DFT results

| Formula | Symmetry | Method | Result |
|---|---|---|---|
| BaAg2GeAs | I4mm | r2SCAN meta-GGA | principal component of the electric field gradient at the germanium site 6.91 ×10²¹ V/m²; EFG asymmetry parameter η at the Ge site 0.00; magnitude of the Ge quadrupole coupling constant 32.8 MHz; highest NQR transition frequency for Ge 5.46 MHz; principal component of the electric field gradient at the arsenic site 14.8 ×10²¹ V/m²; EFG asymmetry parameter η at the As site 0.00 |
| YPd2Ga | R-3m | r2SCAN meta-GGA | principal component of the electric field gradient at the yttrium site -6.30 ×10²¹ V/m²; EFG asymmetry parameter η at the Y site 0.00; principal component of the electric field gradient at the palladium site 9.20 ×10²¹ V/m²; EFG asymmetry parameter η at the Pd site 0.00; magnitude of the Pd quadrupole coupling constant 147 MHz; highest NQR transition frequency for Pd 44.0 MHz |
| Ag5Au12Al2 | Immm | r2SCAN meta-GGA | principal component of the electric field gradient at the aluminum site -0.02 ×10²¹ V/m² |
| Ni7GaAs2 | I4/mmm | r2SCAN meta-GGA | principal component of the electric field gradient at the gallium site -1.87 ×10²¹ V/m²; EFG asymmetry parameter η at the Ga site 0.00; magnitude of the Ga quadrupole coupling constant 7.72 MHz; highest NQR transition frequency for Ga 3.86 MHz; principal component of the electric field gradient at the arsenic site -0.60 ×10²¹ V/m²; EFG asymmetry parameter η at the As site 0.00 |
| Zr2CuZn2 | C2/m | r2SCAN meta-GGA | principal component of the electric field gradient at the copper site 5.08 ×10²¹ V/m²; EFG asymmetry parameter η at the Cu site 0.42; magnitude of the Cu quadrupole coupling constant 27.0 MHz; highest NQR transition frequency for Cu 13.9 MHz |
| La2CoCuC | P4/mmm | r2SCAN meta-GGA | principal component of the electric field gradient at the lanthanum site -31.8 ×10²¹ V/m²; EFG asymmetry parameter η at the La site 0.14; magnitude of the La quadrupole coupling constant 158 MHz; highest NQR transition frequency for La 33.9 MHz; principal component of the electric field gradient at the cobalt site -8.84 ×10²¹ V/m²; EFG asymmetry parameter η at the Co site 0.00 |
| NbNiRuRh | Pmmm | r2SCAN meta-GGA | principal component of the electric field gradient at the niobium site -0.61 ×10²¹ V/m²; EFG asymmetry parameter η at the Nb site 0.35; magnitude of the Nb quadrupole coupling constant 4.75 MHz; highest NQR transition frequency for Nb 0.783 MHz; principal component of the electric field gradient at the nickel site -0.32 ×10²¹ V/m²; EFG asymmetry parameter η at the Ni site 0.48 |
| Ca2YWO6 | C2/m | r²SCAN+U | principal component of the electric field gradient at the tungsten site 12.5 ×10²¹ V/m²; EFG asymmetry parameter η at the W site 0.31 |
| La9Mg5Ni4 | P4/mmm | r2SCAN meta-GGA | principal component of the electric field gradient at the nickel site -4.80 ×10²¹ V/m²; EFG asymmetry parameter η at the Ni site 0.08; magnitude of the Ni quadrupole coupling constant 18.8 MHz; highest NQR transition frequency for Ni 9.42 MHz |
| Np(PO4)F | Pnma | r²SCAN+U | principal component of the electric field gradient at the phosphorus site 2.03 ×10²¹ V/m²; EFG asymmetry parameter η at the P site 0.63; principal component of the electric field gradient at the fluorine site 6.88 ×10²¹ V/m²; EFG asymmetry parameter η at the F site 0.55 |
| C2H2N8O3Pb | C2/c | r²SCAN+rVV10 | principal component of the electric field gradient at the lead site 9.47 ×10²¹ V/m²; EFG asymmetry parameter η at the Pb site 0.85; principal component of the electric field gradient at the carbon site 1.43 ×10²¹ V/m²; EFG asymmetry parameter η at the C site 0.46; principal component of the electric field gradient at the hydrogen site 3.64 ×10²¹ V/m²; EFG asymmetry parameter η at the H site 0.13 |
| Sc2Rh | Fd-3m | r2SCAN meta-GGA | principal component of the electric field gradient at the rhodium site -0.53 ×10²¹ V/m²; EFG asymmetry parameter η at the Rh site 0.00 |
| K2CuAsCl6 | C2 | r²SCAN+rVV10 | principal component of the electric field gradient at the potassium site -1.00 ×10²¹ V/m²; EFG asymmetry parameter η at the K site 0.78; magnitude of the K quadrupole coupling constant 1.45 MHz; highest NQR transition frequency for K 0.797 MHz; principal component of the electric field gradient at the copper site 3.12 ×10²¹ V/m²; EFG asymmetry parameter η at the Cu site 0.39 |
| Cs2CuI2Cl4 | I4/mmm | r²SCAN+rVV10 | principal component of the electric field gradient at the chlorine site 13.4 ×10²¹ V/m²; EFG asymmetry parameter η at the Cl site 0.28; magnitude of the Cl quadrupole coupling constant 26.5 MHz; highest NQR transition frequency for Cl 13.4 MHz |
| Si2H2S3 | P-421c | r²SCAN+rVV10 | principal component of the electric field gradient at the silicon site -4.64 ×10²¹ V/m²; EFG asymmetry parameter η at the Si site 0.02; principal component of the electric field gradient at the hydrogen site 1.38 ×10²¹ V/m²; EFG asymmetry parameter η at the H site 0.01; magnitude of the H quadrupole coupling constant 0.095 MHz; highest NQR transition frequency for H 0.072 MHz |
| Sr3Rh2Zn3 | Pnma | r2SCAN meta-GGA | principal component of the electric field gradient at the rhodium site 3.07 ×10²¹ V/m²; EFG asymmetry parameter η at the Rh site 0.82 |